First-principles data

Calculations on Sn₂GeSiO₈ in P2/m, monoclinic with HSE06@PBE yield a computed lowest direct band-gap energy E_dir of 3.304 eV.
With GW (G₀W₀@LDA), we obtain for 1T-HfS₂ in P3̄m1, trigonal ((0001) biaxial strain, ε = +1.6%) a computed lowest direct band-gap energy E_dir of 2.865 eV.
With GW (G₀W₀@PBE), we obtain for NaLaSn₂O₆ in Fm3̄m, cubic a computed lowest direct band-gap energy E_dir of 3.175 eV.
Calculations on Pb₂SiO₄ in I4/mmm, tetragonal with GW (G₀W₀@PBE) yield a computed lowest direct band-gap energy E_dir of 2.761 eV.
Calculations on cubic AlF₃ (+2% biaxial strain parallel to (001), zero out-of-plane strain) with HSE06@PBE yield a computed lowest direct band-gap energy E_dir of 10.53 eV. Experiment gives unstrained AlF3 (R-3c) a band gap of 11.0 eV (approximate value).
Calculations on Sn₂BiTaO₆ in Amm2, orthorhombic with DFT (r2SCAN) yield a computed lowest direct band-gap energy E_dir of 2.545 eV.
With HSE06+D3(BJ), we obtain for ZnSc2SiO6 in I4/m a computed lowest direct band-gap energy E_dir of 4.146 eV.
With DFT (r2SCAN), we obtain for alpha-cristobalite-like CO₂ a computed lowest direct band-gap energy E_dir of 7.695 eV.
Calculations on CdSe in P6₃mc, hexagonal (lattice fixed to that of CdS) with DFT (PBEsol) yield a computed lowest direct band-gap energy E_dir of 0.808 eV. When unstrained CdSe (P63mc) is measured, the band gap is 1.7 eV (300 K).
With HSE03, we obtain for Al3PAs2 in P3m1 a computed lowest direct band-gap energy E_dir of 2.805 eV.
With DFT (PBEsol), we obtain for Cd₃ZnSe₂Te₂ in P3m1, trigonal (remark: doubtful: the gap is so narrow that the bands may be crossed or inverted) a computed lowest direct band-gap energy E_dir of 0.133 eV.
Calculations on half-Heusler TiPtGe in F4̄3m, cubic (+1% biaxial strain parallel to (111), zero out-of-plane strain) with hybrid DFT (HSE06) yield a computed lowest direct band-gap energy E_dir of 2.511 eV.